monoclinic hafnium oxide, lutetium–copper defect pair (Lu_Hf–Cu_i), charge-state-specific ground-state geometry
functional: DD-r²SCAN
remark: not checked against measurements
lowest principal value of the elastic dipole (positive if it expands the crystal) (charge 0): 10.4 eV
middle principal value of the elastic dipole (positive if it expands the crystal) (charge 0): 15.0 eV
highest principal value of the elastic dipole (positive if it expands the crystal) (charge 0): 18.5 eV